Calculated properties

r2SCAN+SOC gives orthorhombic Au8Nb3Ta in Immm, no. 71 a calculated energy gap of 0.00 eV.
LDA+U gives rhombohedral O3SiZn in R3c, no. 161 a calculated energy gap of 3.72 eV.
DFT-r2SCAN predicts that MnFe4Pt3Pd4 in Pmmm (remark: not the ground state) has a B_0 of 190 GPa.
DFT-PBEsol gives tetragonal IrTa2 in I4/mmm, no. 139 (+1% uniaxial strain along [001]) a mean density of states in a window of roughly ±0.2 eV centred on E_F of 0.905 states/eV per atom, an avg. Fermi velocity v_F of 4.000 10⁵ m/s, an E_strain of 1.179 meV/atom and a tension-positive uniaxial stress of 2.561 GPa.